Computed values

r2SCAN+SOC predicts that MoSn₂ (space group I4/mcm) has a N(E) within ~0.4 eV of EF of 0.439 states/eV per atom.
rVV10 predicts that BiS₂SbTe (space group P2/m) has an arithmetic mean of the Voigt and Reuss shear moduli of 20.19 GPa, a polycrystalline Young's modulus (Hill) of 51.20 GPa, a frequency of the highest optical mode at Γ in the computed cell of 232.5 1/cm and a Poisson's ratio νH in the Hill approximation of 0.268.